Calculated properties

We ran MS-PBEl on CuMgCa (P2<sub>1</sub>/c) and found that its average DOS within approximately ±0.4 eV of the Fermi level is 0.542 states/eV per atom. When In substituting for Si in Fe2GaSi (P4/mmm) (1 in 8) is calculated with r²SCAN+rVV10 (remark: doubtful: the cells may be in different spin or electronic states, so their differences needn't come from the stated change), the average DOS within approximately ±0.4 eV of the Fermi level is 0.576 states/eV per atom, the spin polarisation near the Fermi level is -31.30 %, the total spin moment per cell is 4.027 Bohr magnetons and the largest on-site spin moment is 1.418 Bohr magnetons.